bare TiN(100), RuO4 adsorbed on a full inhibitor layer of diethyl sulfide (bound by Et2S → C2H5S* + C2H5*; 2.2 per nm²), 1.78 nm² cell | transition-state theory on optB88-vdW//r2SCAN+rVV10 (remark: not checked against measurements; its electronic state is in doubt; with estimated vibrations) | Arrhenius activation energy of molecular desorption at 250 °C 4.91 eV | log10 of the first-order rate constant for molecular desorption in s⁻¹ at 150 °C -40.7 | log10 of the first-order rate constant for molecular desorption in s⁻¹ at 250 °C -29.5 | log10 of the first-order rate constant for molecular desorption in s⁻¹ at 350 °C -21.9
amorphous Si3N4 with 4.3 NH2 and 4.3 NH per 100 Å² of surface, reaction N-H* + Ru(tmm)(CO)3 → N-Ru(CO)3(tmm·H)* (Ru(tmm)(CO)3 = tricarbonyl(trimethylenemethane)ruthenium) at a full inhibitor layer of pinacolborane (bound by HBpin + H* → BC6H12O2* + H2; 1.7 per nm²), 1.16 nm² cell, gas at 10 Pa | transition-state theory on HSE06-D3(BJ)//r2SCAN+rVV10 (remark: not checked against measurements; its edge-sharing tetrahedra may be unusually reactive; one patch of a glass that a learned potential made; the slab has a lower form; with estimated vibrations) | activation energy for reaction out of the adsorbed state from the Arrhenius equation at 250 °C 1.40 eV | log10 k_fwd (k_fwd in s⁻¹, adsorbed reactant) at 250 °C -0.3 | lg(k_rev/s⁻¹), T = 250 °C 7.5 | log10 of the one-way (forward) rate per site in s⁻¹ at 250 °C, with no reverse reaction -9.3
amorphous HfO2 with 6.7×10¹⁴ OH/cm², reaction O-H* + HfCp(OMe)3 → O-Hf(OMe)3* + CpH (HfCp(OMe)3 = (cyclopentadienyl)trimethoxohafnium) at a full inhibitor layer of butanethiol (bound by BuSH + OH* → C4H9S* + H2O; 3.3 per nm²), 1.19 nm² cell, gas at 10 Pa | transition-state theory on optB88-vdW//r2SCAN+rVV10 (remark: not checked against measurements; one patch of a glass that a learned potential made; with estimated vibrations) | log10 of the net rate per site in s⁻¹ at 150 °C, for this reaction in the absence of competing ones -11.9 | log10 of the net rate per site in s⁻¹ at 250 °C, for this reaction in the absence of competing ones -11.0 | log10 of the net rate per site in s⁻¹ at 350 °C, for this reaction in the absence of competing ones -10.4
SiO2(101) (α-cristobalite, OCH3 coverage 4.9 nm⁻²), reaction C-H* + RuO4 → C-(RuO4·H)*, 1.63 nm² cell | rev-vdW-DF2//r2SCAN+rVV10 (remark: not checked against measurements) | reaction energy to the adsorbed products relative to the separated reactants (annealed surface) -1.32 eV
bare W(110), MoO2Cl2 adsorbed on a full inhibitor layer of butanethiol (bound by BuSH → C4H9S* + ½ H2; 6.1 per nm²), 1.48 nm² cell, gas at 10 Pa | transition-state theory on rev-vdW-DF2//r2SCAN+rVV10 (remark: not checked against measurements; it binds more strongly between the inhibitors; rates may be too high at low temperature; the adsorbed precursor is ionized, so this holds only at about one per cell; with estimated vibrations) | log10 of the equilibrium fractional coverage by the intact molecule at 400 °C, ignoring reactions -8.5
bare (0001) face of ruthenium, reaction Ru(EtCp)2 → C14H17Ru* + H* (by C-H scission; Ru(EtCp)2 = bis(ethylcyclopentadienyl)ruthenium) at a full inhibitor layer of butyltrihydroxysilane (bound by Si(nBu)(OH)3 → SiC4H11O3* + ½ H2; 5.1 per nm²), less one molecule per cell,, 1.57 nm² cell, gas at 10 Pa | transition-state theory on r2SCAN+rVV10 (remark: not checked against measurements; an unconfirmed saddle; the reference layer relaxed to a lower form; with estimated vibrations) | log10 of the frequency factor for reaction of the adsorbed molecule in s⁻¹ at 250 °C 12.8
bare Mo(110), reaction [C12H28NSi]* + Mo(CO)6 → [C12H28NSi]Mo(CO)5* + CO at a full inhibitor layer of (dimethylamino)dimethyl(octyl)silane (bound by SiMe2(nOct)(NMe2) → SiC12H28N* + ½ H2; 2.6 per nm²), 1.54 nm² cell, gas at 10 Pa | transition-state theory on r2SCAN+rVV10 (remark: not checked against measurements; from a constrained structure, not a true saddle; with estimated vibrations) | activation energy for reaction out of the adsorbed state from the Arrhenius equation at 250 °C 1.57 eV | log10 k_fwd (k_fwd in s⁻¹, adsorbed reactant) at 250 °C -6.1 | lg(k_rev/s⁻¹), T = 250 °C 4.4 | base-10 logarithm of the reactive sticking coefficient, 250 °C -18.4
bare (111) face of copper, (tert-butylimido)tris(dimethylamido)tantalum adsorbed, 1.48 nm² cell | transition-state theory on optB88-vdW//r2SCAN+rVV10 (remark: not checked against measurements) | Arrhenius activation energy of molecular desorption at 250 °C 1.53 eV | log10 of the first-order rate constant for molecular desorption in s⁻¹ at 150 °C 4.4 | log10 of the first-order rate constant for molecular desorption in s⁻¹ at 250 °C 7.9 | log10 of the first-order rate constant for molecular desorption in s⁻¹ at 350 °C 10.3 | log10 of the first-order rate constant for molecular desorption in s⁻¹ at 450 °C 12.0